- CdZn7Se8 (F-43m), (110) surface: the study of adsorption in HSE06+D4 (starting from r2SCAN's structures) (remark: on one of two sides that nearly tie) energy of adsorption of CO from the D4-corrected HSE06 hybrid functional -0.40 eV
- aluminium monosulfide (#190): rev-vdW-DF2 net spin moment 0.0 μB per atom
- Li12Zr26N39 (#147), H(i): DFT (r2SCAN) E_bind (single H interstitial) 1.98 eV, ΔV on adding one H atom 0.8 Å^3, total magnetic moment of the cell with one extra H atom relative to the pristine cell 0.00 μB
- U2GeSe (C2/c): r2SCAN+D4 volume 25 Å^3/atom
- barium zirconium oxide (#140): DFT (r2SCAN) net spin moment 0.0 μB per atom
- Ag2Hg2InV3O12 (Cc): G0W0 with the Bethe-Salpeter equation (from r2SCAN) lowest zero-momentum exciton energy E_X (G0W0/BSE) 2.68 eV
- LiCaTeI (#164): r2SCAN+rVV10 interband spacing to the next-higher band at the electron band edge 0.14 eV, smallest energy separation to the next band among states near the valence band maximum 0.00 eV, minimum eigenvalue of the hole effective-mass tensor 0.81 m_e, m_h* along the heaviest direction 26.77 m_e, abs(E_v↑ − E_v↓) 0.00 eV, vertical energy spacing from the valence band edge to the next band below 0.00 eV
- Ca3Sn2As2Se2 (#164): DFT (r2SCAN) volume 26 Å^3/atom
- Rb2PdTe2 (#71): r2SCAN+rVV10 net spin moment 0.0 μB per atom
- Hf8O13Se3 (P1): DFT (r2SCAN) density 9.78 g/cc, E_hull (compound itself excluded from the hull) 129 meV per atom, atomization energy per atom 7.23 eV atom⁻¹
- Cs2Rb3Sr2Ta2O8F3 (C2/m): PBE0 theoretical minimum direct band gap 5.67 eV, density 4.17 g/cc, E_hull (compound itself excluded from the hull) 8 meV per atom
- CuAlSi2N4 (I-4): DFT (r2SCAN) incompressibility 236 GPa
- (110) CsCl-type nickel monosilicide surface, without spin polarization: DFT (r2SCAN) surface energy 0.5 J/m2
- NaScZr2S6 (#162): r2SCAN+rVV10 E_b (hydrogenic donor) 84.9 meV, effective Bohr radius of a hydrogenic donor 5.2 angstrom, ε_static (point-charge screening) 17.5
- ruthenium monosilicide (#62): r2SCAN+rVV10 average surface energy of the equilibrium crystal shape 2.53 J/m2, percentage area of the main crystallographic form in the equilibrium habit 27 %, flatness of the Wulff polyhedron 1.04, elongation of the crystal's equilibrium form 1.07, Wulff shape sphericity Ψ 0.95, E_f of a 5 nm nanoparticle -0.313 eV atom⁻¹
- Ba5P3 (#62): r2SCAN+rVV10 (remark: the magnetic order is undecided) net spin moment 0.1 μB per atom
- RbV7O16 (P1): DFT (r2SCAN) E_f -2.5 eV atom⁻¹
- Ba2Y2O5 (#12): DFT (r2SCAN) elongation of the crystal's equilibrium form 1.07, flatness of the Wulff polyhedron 1.41, percentage area of the main crystallographic form in the equilibrium habit 28 %, average surface energy of the equilibrium crystal shape 0.74 J/m2, E_f of a 5 nm nanoparticle -3.238 eV atom⁻¹, Wulff shape sphericity Ψ 0.89
- Ag (Fm-3m), (111) surface: DFT (r2SCAN) surface energy 0.9 J/m2; vs experimental value: Ag (Fm-3m): mean surface energy = 1.1 J/m²
- Ba7Ir2O12 (#155): DFT (r2SCAN) maximum local magnetic moment 0.81 μB, J_s 0.00 T, energy of the lowest non-ferromagnetic order relative to the ferromagnetic state -3 meV per magnetic atom
- trivanadium heptaoxide (#129): DFT (r2SCAN) density 3.81 g/cc, E_hull (compound itself excluded from the hull) 3 meV per atom, atomization energy per atom 5.92 eV atom⁻¹, density of states at the Fermi level 0.07 per eV per atom; vs experimental value: V3O7 (C2/c): density = 3.46 g/cm³ (single crystal, macroscopic density)
- (0001) Zr2Cd3 surface (#166): DFT (PBEsol) surface energy 1.0 J/m2
- CaCu3Zn2V2O12 (#201): DFT (r2SCAN) volume 10 Å^3/atom
- Rb6Li2Cu4Te3S3 (Amm2), (104) surface: DFT (r2SCAN) (remark: perhaps lowered by a distortion) surface energy 0.2 J/m2
- CsB4O6 (R-3): DFT (r2SCAN) average surface energy of the equilibrium crystal shape 0.21 J/m2, percentage area of the main crystallographic form in the equilibrium habit 74 %, flatness of the Wulff polyhedron 2.8, elongation of the crystal's equilibrium form 1, Wulff shape sphericity Ψ 0.69, E_f of a 5 nm nanoparticle -2.410 eV atom⁻¹
- Be2Al3PN6 (#157): hybrid DFT (HSE06) theoretical energy band gap 6.0 eV
- Bi4TiSi2O12 (I-42d): G0W0 with spin-orbit coupling theoretical energy band gap 5.4 eV
- (NH4)3KSn4F12 (R3): hybrid DFT (HSE06) theoretical energy band gap 4.9 eV
- (100) thiospinel CuZr2S4 surface: DFT (r2SCAN) (remark: on the second side of (100), nearest to S and Zr) activation barrier E_a for dissociative adsorption of H2(g) calculated with the r2SCAN functional 1.07 eV, r2SCAN H2* dissociation barrier 1.22 eV, H2 dissociation TS energy (r2SCAN) 1.07 eV, DFT-r2SCAN energy of side-by-side H2 dissociation products 0.95 eV
- Cs2Cd3S4 (#72): DFT (r2SCAN) density 4.44 g/cc, atomization energy per atom 2.82 eV atom⁻¹
- Sr2Th3Hf5N10 (#12): DFT (PBEsol) E_f -1.7 eV atom⁻¹
- KNaBaO2 (#164): r2SCAN+rVV10 volume 19 Å^3/atom